DFT results

compound	symmetry	case	theory	remark	result
monoclinic HfO2	-	W_i center	HSE06	a lower state may be missing; a further charge may be stable; this method missed its lab check	highest stable charge state 6 e; lowest stable net charge 0.00 e
zinc-blende GaAs	F-43m	Ca on Ga's site	DD-RSH-CAM	this method missed its lab check	highest stable charge state 1 e
hafnon (HfSiO4)	-	Ru_Hf center	r2SCAN with HSE06 band edges	-	highest stable charge state 2 e; lowest stable net charge -4 e
BN	F-43m	Fe_B center	DD-RSH-CAM	a charge may not be stable; this method missed its lab check	highest stable charge state 2 e
zinc indium gallium oxide (ZnInGaO4)	R3m	Ge_Ga center	HSE06	a further charge may be stable; this method missed its lab check	highest stable charge state 1 e; lowest stable net charge 0.00 e
cubic AlP	-	H_P center	DD-RSH-CAM	a further charge may be stable	highest stable charge state 2 e; lowest stable net charge -1 e
GeAsSe	Pnna	Co_i center	r2SCAN+rVV10 with HSE06 band edges	a lower state may be missing; a further charge may be stable	highest stable charge state 2 e; lowest stable net charge -1 e
zinc-blende GeSi	F-43m	Ni_i center	DD-RSH-CAM	a lower state may be missing; this method missed its lab check	highest stable charge state 1 e; lowest stable net charge 0.00 e
3R-MoS2	-	Si_Mo center	r2SCAN+rVV10 with HSE06 band edges	-	highest stable charge state 0.00 e; lowest stable net charge -2 e
YAl3N4	Cm	Cu on Al's site, an ordered alloy, on the 2a site with 4 N neighbours at a mean 1.96 Å	HSE06	a charge may not be stable; the carriers may be the host's own; this method missed its lab check	highest stable charge state 4 e
tungsten oxide (WO3)	P2_1/c	Cl_i center	DD-RSH-CAM	a lower state may be missing; a further charge may be stable; this method missed its lab check	highest stable charge state 3 e; lowest stable net charge -1 e
wurtzite CdS	P6_3mc	C_S center	r2SCAN+rVV10 with HSE06 band edges	a further charge may be stable	highest stable charge state 3 e
GeSi3	P-4m2, #115	Er substitutional on Ge, ordered alloy	r2SCAN with HSE06 band edges	this method missed its lab check	highest stable charge state 1 e; lowest stable net charge -1 e
zinc-blende InP	F-43m	Cl_i center	HSE06	a lower state may be missing; this method missed its lab check	highest stable charge state 1 e; lowest stable net charge -1 e
diamond (C)	-	Ba_C center	r2SCAN with HSE06 band edges	-	highest stable charge state 2 e; lowest stable net charge -2 e
magnesium zinc oxide (MgZnO2)	Pmc2_1	Sc_Mg center, chemically ordered alloy	r2SCAN with HSE06 band edges	a further charge may be stable; this method missed its lab check	highest stable charge state 1 e; lowest stable net charge 0.00 e
tetragonal TiBaO3	P4mm	Na_Ba center	HSE06	the perfect host is probably unstable at 0 K; not checked against measurements	highest stable charge state 1 e; lowest stable net charge -1 e
zinc-blende ZnSe	F-43m	P on Zn's site	DD-RSH-CAM	-	highest stable charge state 3 e
B-Ta2O5	-	vanadium at the Ta position	DD-RSH-CAM	the carriers may be the host's own; a charge may not be stable; a further charge may be stable; this method missed its lab check	highest stable charge state 2 e
tungstenite (WS2)	P6_3/mmc	Mg_W center	r2SCAN+rVV10 with HSE06 band edges	-	highest stable charge state 0.00 e; lowest stable net charge -2 e
4H-SiC	P63mc	K on Si's site, on the 2a site with 4 C neighbours at a mean 1.88 Å	DD-RSH-CAM	-	highest stable charge state 1 e; lowest stable net charge -3 e
cuprite Cu2O	-	Cr_Cu center	r2SCAN with HSE06 band edges	this method missed its lab check	highest stable charge state 1 e; lowest stable net charge 0.00 e
zinc-blende InAs	-	Sn_As center	r2SCAN+rVV10 with HSE06 band edges	a lower state may be missing; this method missed its lab check	highest stable charge state 1 e
lead zirconium titanium oxide (Pb2ZrTiO6)	R3m	W_Pb center, at the 3a Wyckoff position with 9 O nearest neighbours, average distance 2.77 Å	HSE06	a further charge may be stable	highest stable charge state 4 e; lowest stable net charge -4 e